First-principles data

At the MACE-MPA-0 (machine-learned potential) level, AuCuHgI4 [P222] shows a volume of 37.6 Å³/atom. According to PBEsol, PtNiGeSi [Pmc21] has a volume of 14.0 Å³/atom. According to PBEsol, IrNi7Si8 [Cm] has an average DOS within approximately ±0.4 eV of the Fermi level of 0.266 states/eV per atom. According to MACE-MPA-0 (machine-learned potential), AlIn3N3Sb [R3m] has a Voigt–Reuss–Hill shear modulus of 33.10 GPa, a Young's modulus (Voigt–Reuss–Hill average) of 89.61 GPa, a C11 of 139.4 GPa, a C12 of 80.70 GPa, a C13 of 76.25 GPa and a C33 of 178.0 GPa. At the SevenNet-l3i5 (machine-learned potential) level, O8Si2SnTi [I-4m2] shows a volume of 10.5 Å³/atom. At the PET-OMAD-S (machine-learned potential) level, MgN2Sn [R3m] shows a bulk elastic modulus of 120 GPa. According to optB88-vdW, BrCs2F6Te [Fm-3m] (same cell size and shape as Cs2SeBrF6) has an average DOS within approximately ±0.2 eV of the Fermi level of 0.380 states/eV per atom. According to PBEsol, face-centered cubic Pt has a bulk elastic modulus of 284 GPa. Experiment gives it a bulk modulus of 278.3 GPa (300 K).